{"compound": "IrPtGeSi", "space_group": "Pmc21", "method": "TPSS", "remark": "doubtful: it includes the strain energy of another functional's geometry", "formation energy [eV per atom]": -0.57}
{"compound": "MnIrBr6", "space_group": "R-3", "method": "r²SCAN+rVV10", "formation energy [eV per atom]": -0.81}
{"compound": "Ga4NP2Bi", "space_group": "Pmm2", "method": "PET-OMat-S (machine-learned potential)", "formation energy [eV per atom]": -0.09}
{"compound": "GaWCN", "space_group": "P3m1", "method": "DFT (PBEsol)", "formation energy [eV per atom]": 0.13}
{"compound": "MgCd2ZnTe4", "space_group": "Cm", "method": "MACE-MPA-0+D3(BJ) (machine-learned potential)", "formation energy [eV per atom]": -0.46}
{"compound": "YAlC", "space_group": "Cmcm", "method": "r²SCAN+D3(BJ)", "formation energy [eV per atom]": -0.57}
{"compound": "Fe3As2", "space_group": "P-3m1", "method": "hybrid DFT (HSE06)", "remark": "doubtful: the cell isn't fully relaxed", "formation energy [eV per atom]": 0.12}
{"compound": "Mg6HfO8", "space_group": "Fm-3m", "method": "r²SCAN+D3(BJ)", "remark": "doubtful: it includes the strain energy of another functional's geometry", "formation energy [eV per atom]": -3.07}
{"compound": "K2RuClBr5", "space_group": "I4mm", "method": "vdW-DF2", "formation energy [eV per atom]": -1.55}
{"compound": "Sc2SeS", "space_group": "P63/mmc", "method": "optB88-vdW", "formation energy [eV per atom]": -1.97}
{"compound": "LaW2Al4", "space_group": "I4/mmm", "method": "MACE-MPA-0 (machine-learned potential)", "formation energy [eV per atom]": -0.26}
{"compound": "Nb2V2GeSi", "space_group": "P4mm", "method": "DFT (PBEsol)", "formation energy [eV per atom]": -0.59}
{"compound": "MgBe3Se3Te", "space_group": "Pmm2", "method": "DFT (PBEsol)", "formation energy [eV per atom]": -0.74}
{"compound": "Hg3ZnSeTe3", "space_group": "Pmm2", "method": "DFT (r2SCAN)", "formation energy [eV per atom]": -0.30}
{"compound": "Cs5HBrF3", "space_group": "Cm", "method": "r²SCAN+D3(BJ)-ATM+SOC", "remark": "doubtful: it includes the strain energy of another functional's geometry", "formation energy [eV per atom]": -2.19}
{"compound": "V9Ti2Re", "space_group": "Cmmm", "method": "PET-OMat-S (machine-learned potential)", "formation energy [eV per atom]": -0.05}
{"compound": "SrMgAl2", "space_group": "R3m", "method": "optB88-vdW", "remark": "doubtful: it includes the strain energy of another functional's geometry", "formation energy [eV per atom]": -0.17}
{"compound": "HgIn4P4S", "space_group": "R3m", "method": "DFT (PBEsol)", "formation energy [eV per atom]": -0.22}
{"compound": "Mg2Cd2SSe2Te", "space_group": "Amm2", "method": "WC", "remark": "doubtful: it includes the strain energy of another functional's geometry", "formation energy [eV per atom]": -0.83}
{"compound": "RuAsP", "space_group": "Pmn21", "method": "rev-vdW-DF2", "remark": "doubtful: it includes the strain energy of another functional's geometry", "formation energy [eV per atom]": -0.50}
{"compound": "MgScIrPt", "space_group": "F-43m", "method": "DFT (LDA)", "formation energy [eV per atom]": -0.89}
{"compound": "Zr3C", "space_group": "Immm", "method": "SevenNet-0 (machine-learned potential)", "formation energy [eV per atom]": -0.47}
{"compound": "aluminium tantalate", "space_group": "F-43m", "method": "DFT (PBEsol)", "formation energy [eV per atom]": -2.82}
{"compound": "ZrVRu2", "space_group": "Fm-3m", "method": "DFT (PBEsol)", "formation energy [eV per atom]": -0.32}